{"compound": "low-density amorphous InGaZnO4 (4.75 g/cm³)", "system": "O atom (of a hydroxyl; neighbours Ga at 2.05 Å (which has 5 O), Zn at 2.15 Å (4 O), In at 2.33 Å (5 O); H at 0.972 Å; 0.97 Å from the defect) at interstitial H (charge +1; as a hydroxyl; nearest metals Ga at 2.4 Å, Zn at 2.6 Å, In at 2.7 Å, Ga at 3.2 Å and Zn at 3.3 Å)", "method": "r2SCAN with a full core hole", "remark": "such values missed their lab check; a learned potential made the glass; includes a lasting rearrangement of the glass", "shift of the onset of the O K-edge absorption (relative to the same atom without the defect) [eV]": 2.37, "shift of the centroid of the O K-edge absorption (relative to the same atom without the defect) [eV]": 0.91}
{"compound": "amorphous 2:1:1 indium-gallium-zinc oxide", "system": "O atom (neighbours Zn at 1.91 Å (which has 4 O), Zn at 1.98 Å (4 O), In at 2.20 Å (5 O), In at 2.39 Å (6 O); 2.67 Å from the defect) at an O vacancy (charge +2; the missing O was bonded to 3 In and 1 Zn; nearest metals In at 2.2 Å, In at 2.6 Å, Zn at 2.7 Å, In at 2.7 Å and In at 3.3 Å)", "method": "r2SCAN with half a core hole", "remark": "such values missed their lab check; a learned potential made the glass; includes a lasting rearrangement of the glass", "shift of the onset of the O K-edge absorption (relative to the same atom without the defect) [eV]": 0.00, "shift of the centroid of the O K-edge absorption (relative to the same atom without the defect) [eV]": -0.32}
{"compound": "amorphous indium zinc oxide with an atomic In:Zn ratio of 1:2", "system": "O atom (of a hydroxyl; neighbours Zn at 2.07 Å (which has 5 O), Zn at 2.13 Å (4 O), In at 2.36 Å (6 O); H at 0.968 Å; 0.97 Å from the defect) at interstitial H (charge +1; as a hydroxyl; nearest metals Zn at 2.5 Å, Zn at 2.5 Å, Zn at 2.7 Å, Zn at 2.7 Å and In at 2.8 Å)", "method": "LAK with a full core hole on r2SCAN geometries", "remark": "such values missed their lab check; a learned potential made the glass", "shift of the onset of the O K-edge absorption (relative to the same atom without the defect) [eV]": 1.79, "shift of the centroid of the O K-edge absorption (relative to the same atom without the defect) [eV]": 1.07}
{"compound": "amorphous In-Ga oxide (In:Ga = 2:1)", "system": "O atom (of a hydroxyl; neighbours Ga at 1.95 Å (which has 5 O), Ga at 2.03 Å (6 O), In at 2.32 Å (5 O); H at 0.994 Å; 0.99 Å from the defect) at interstitial H (charge +1; as a hydroxyl; nearest metals Ga at 2.5 Å, Ga at 2.6 Å, Ga at 2.6 Å, In at 2.8 Å and In at 2.9 Å)", "method": "r2SCAN with half a core hole", "remark": "such values missed their lab check; a learned potential made the glass", "shift of the onset of the O K-edge absorption (relative to the same atom without the defect) [eV]": 2.03, "shift of the centroid of the O K-edge absorption (relative to the same atom without the defect) [eV]": 1.62}